DFT results

Compound	Symmetry	Method	Remark	Result
MgZn₃(CO₃)₄	R3̄	HSE06	-	high-frequency relative permittivity 2.98; refractive index (RI) 1.73; birefringence magnitude 0.206; normal-incidence reflectivity from ε_∞ 0.071; α_e 17.7 Å³ per formula unit
CaFeTeO6	P312	r2SCAN+U and PBEsol+U	-	high-frequency relative permittivity 6.12; ionic dielectric constant ε_ion 7.70; refractive index (RI) 2.47; birefringence magnitude 0.771; normal-incidence reflectivity from ε_∞ 0.180; α_e 17.2 Å³ per formula unit
Pr₃Si₂S₈Br	C2/c	r²SCAN	-	high-frequency relative permittivity 5.62; ionic dielectric constant ε_ion 7.57; refractive index (RI) 2.37; birefringence magnitude 0.063; normal-incidence reflectivity from ε_∞ 0.165; α_e 48.7 Å³ per formula unit
HgP₂	R3m	HSE06	-	high-frequency relative permittivity 17.5; refractive index (RI) 4.18; birefringence magnitude 1.267; normal-incidence reflectivity from ε_∞ 0.377; α_e 13.8 Å³ per formula unit
SnW₂O₈	P2/c	r²SCAN	-	high-frequency relative permittivity 4.35; ionic dielectric constant ε_ion 8.79; refractive index (RI) 2.09; birefringence magnitude 0.117; normal-incidence reflectivity from ε_∞ 0.124; α_e 17.1 Å³ per formula unit
CsO3	P21/c	r2SCAN and HSE06	-	high-frequency relative permittivity 2.43; ionic dielectric constant ε_ion 3.69; refractive index (RI) 1.56; birefringence magnitude 0.217; normal-incidence reflectivity from ε_∞ 0.048; α_e 6.31 Å³ per formula unit
B₂S₃	P2₁/c	r2SCAN and r2SCAN+rVV10	-	high-frequency relative permittivity 4.45; ionic dielectric constant ε_ion 0.73; refractive index (RI) 2.11; birefringence magnitude 0.655; normal-incidence reflectivity from ε_∞ 0.127; α_e 12.6 Å³ per formula unit
SrVO₃Cl	Pnma	HSE06	-	high-frequency relative permittivity 3.70; refractive index (RI) 1.92; birefringence magnitude 0.266; normal-incidence reflectivity from ε_∞ 0.100; α_e 10.5 Å³ per formula unit
defect chalcopyrite HgAl₂Se₄	-	HSE06	-	high-frequency relative permittivity 6.12; refractive index (RI) 2.47; birefringence magnitude 0.075; normal-incidence reflectivity from ε_∞ 0.180; α_e 27.5 Å³ per formula unit
Er2CdS4	Fd-3m	r²SCAN	-	high-frequency relative permittivity 5.56; ionic dielectric constant ε_ion 7.50; refractive index (RI) 2.36; birefringence magnitude 0.000; normal-incidence reflectivity from ε_∞ 0.164; α_e 25.0 Å³ per formula unit
Hf₃N₄	R3̄m	r²SCAN	-	high-frequency relative permittivity 8.78; ionic dielectric constant ε_ion 53.3; refractive index (RI) 2.96; birefringence magnitude 0.207; normal-incidence reflectivity from ε_∞ 0.245; α_e 14.5 Å³ per formula unit
BaMg₅As₄	P3̄m1	r²SCAN	-	high-frequency relative permittivity 8.50; ionic dielectric constant ε_ion 11.1; refractive index (RI) 2.92; birefringence magnitude 0.127; normal-incidence reflectivity from ε_∞ 0.239; α_e 40.9 Å³ per formula unit
Co₂(SeO₃)F₂	Pnma	HSE06	-	high-frequency relative permittivity 3.17; refractive index (RI) 1.78; birefringence magnitude 0.128; normal-incidence reflectivity from ε_∞ 0.079; α_e 9.77 Å³ per formula unit
SrLaCuSe₂S	Cmcm	HSE06	-	high-frequency relative permittivity 6.22; refractive index (RI) 2.49; birefringence magnitude 0.127; normal-incidence reflectivity from ε_∞ 0.183; α_e 22.6 Å³ per formula unit
YNbRh₂Bi₂	Pmn2₁	r²SCAN	-	high-frequency relative permittivity 19.3; ionic dielectric constant ε_ion 6.79; refractive index (RI) 4.39; birefringence magnitude 0.056; normal-incidence reflectivity from ε_∞ 0.395; α_e 27.5 Å³ per formula unit
rhombohedral LaFeO3	R-3c	r2SCAN+U and HSE06	has imaginary modes	high-frequency relative permittivity 5.26; ionic dielectric constant ε_ion 38.7; refractive index (RI) 2.29; birefringence magnitude 0.067; normal-incidence reflectivity from ε_∞ 0.154; α_e 8.52 Å³ per formula unit